Simulation summary

* Ni3Sn2Bi2 in Cm, uniaxial strain ∥ [100]: -1%: PBE lattice constant a 12.56 Å, lattice constant b 4.160 Å, c lattice constant 5.484 Å, density ρ 9.935 g cm⁻³, avg. NN distance rNN 2.643 Å, shortest Ni–X distance (X in the first shell) 2.550 Å
* La3Ni2B2N3 in I4/mmm, biaxially strained by -1.2% in the (001) plane: r2SCAN lattice constant a 3.712 Å, c lattice constant 20.11 Å, density ρ 7.164 g cm⁻³, avg. NN distance rNN 2.046 Å, shortest La–X distance (X in the first shell) 2.559 Å, longest center-to-vertex distance in the La coordination polyhedron 2.626 Å [experiment: unstrained La3Ni2B2N3 (tetragonal, I4/mmm): a = 3.725 Å, density 6.942 g/cm³ (calculated from X-ray cell)]
* InGa2PAs2 in P3m1, uniaxial strain ∥ [11-20]: +1%: GFN1-xTB (tight binding) strain energy 0.547 meV atom⁻¹, applied uniaxial stress (σ > 0 for tension) 0.700 GPa
* MgPbGe2N4 in Cm, at 4 GPa: PBE (remark: doubtful) hole effective mass (harmonic mean over directions) 0.709 m_0
* Mg3Sn in Pm-3m: rSCAN average volume per atom 22.1 Å³ per atom
* MgPb in Pmma: r2SCAN average volume per atom 25.6 Å³ per atom
* orthorhombic niobium oxyphosphate, under uniaxial strain of +2% in the [100] direction, other dimensions fixed: PBEsol strain energy 4.227 meV atom⁻¹, applied uniaxial stress (σ > 0 for tension) 5.056 GPa
* β1-NiZn, biaxially strained by +1% in the (001) plane: PBE εzz (z normal to the (001) plane) -1.612 %
* 4H-zinc selenide, biaxially strained by +2.4% in the (0001) plane: PBEsol εzz (z normal to the (0001) plane) -1.457 %
* ordered Ge0.5Si0.5O2 in Cmmm, at the lattice parameters of SnSiO4: PBEsol (remark: doubtful) ε∞ (isotropic average) 4.673, isotropically averaged refractive index n(λ → ∞) 2.162
* GeSc2STe3, sheet: PBE (remark: doubtful) electron affinity χ 4.93 eV
* Na2MgSn in P63/mmc, uniaxial strain ∥ [0001]: -1%: WC (remark: without LO-TO splitting) highest-frequency Γ mode without LO–TO splitting 256 1/cm